Calculations on MnGaSi in P4/mmm (NSP calculation) with DFT-r2SCAN yield a mass per unit volume of 6.37 g/cm^3, a cohesive energy of 3.62 eV per atom and a total density of states (TDOS) at EF of 0.622 per eV per atom.